We ran r2SCAN on a (001)-oriented Ti5Ru6As surface (No. 71) (19.3 Å film) and found that its surface energy is 2.8 J/m^2.
When a (10-10)-oriented Mg2HfPt3 surface (No. 164) (7.9 Å film) is calculated with PBEsol, the surface energy is 1.7 J/m^2.
We ran LDA on the (110) surface of Pb4SnS5 (C2/m) (7.8 Å film) (remark: doubtful: it includes the strain energy of another functional's geometry) and found that its surface energy is 0.5 J/m^2.
When the (100) surface of B19 MoRh (Pmma) (13.1 Å film) is calculated with r2SCAN, the surface energy is 2.4 J/m^2.
When the (11-20) surface of BeZnTe2 (P3m1) (6.2 Å film) is calculated with r2SCAN, the surface energy is 0.3 J/m^2.
When a (110)-oriented MoFe4 surface (No. 87) (18.0 Å film) is calculated with MS-B86bl (remark: doubtful: it includes the strain energy of another functional's geometry), the surface energy is 2.9 J/m^2.
We ran PBEsol on a (101)-oriented Lu2MoO6 surface (No. 121) (11.6 Å film) and found that its surface energy is 0.9 J/m^2.
When a (110)-oriented ScAgZnAl surface (No. 216) (4.5 Å film) is calculated with r2SCAN, the surface energy is 1.3 J/m^2.
When the (010) surface of AuCuF6 (P21/c) (13.8 Å film) is calculated with HSE06 (remark: doubtful: it includes the strain energy of another functional's geometry), the surface energy is 0.2 J/m^2.
When a (010)-oriented CsGaCl3 surface (No. 2) (19.9 Å film) is calculated with r2SCAN (remark: doubtful: it includes the strain energy of another functional's geometry), the surface energy is 0.1 J/m^2.
We ran PBEsol on a (100)-oriented Ti2Nb5Mo surface (No. 139) (9.1 Å film) and found that its surface energy is 2.2 J/m^2.
We ran r2SCAN on a (100)-oriented KPbF2Br surface (No. 63) (8.9 Å film) and found that its surface energy is 0.3 J/m^2.
We ran r2SCAN on a (100)-oriented ordered Ta0.5Nb0.5Se4 surface (No. 89) (11.8 Å film) and found that its surface energy is 0.1 J/m^2.
We ran HSEsol+SOC on a (100)-oriented Ta3WMo2 surface (No. 65) (11.5 Å film) (remark: doubtful: it includes the strain energy of another functional's geometry) and found that its surface energy is 3.1 J/m^2.
When the (010) surface of Ba3CuIn (C2/m) (8.6 Å film) is calculated with HSE06 (remark: doubtful: it includes the strain energy of another functional's geometry), the surface energy is 0.3 J/m^2.
When the (100) surface of Ti5ZnGa2 (I4/mmm) (7.9 Å film) is calculated with r2SCAN, the surface energy is 1.8 J/m^2.